HgAu2SnSe4 (I222) was studied in r2SCAN+rVV10, where its rigidity modulus equals 11.8 GPa and its Young's modulus of elasticity equals 30.7 GPa.
Within PBE, Dy3Au8In5 (No. 221) is found to have a rigidity modulus of 13.7 GPa and a Young's modulus of elasticity of 39 GPa.
Within PBE, SnSi7 (No. 121) is found to have a rigidity modulus of 54 GPa and a Young's modulus of elasticity of 133 GPa.
Within PBE, Ho3W2B10 (No. 12) is found to have a rigidity modulus of 195 GPa and a Young's modulus of elasticity of 455 GPa.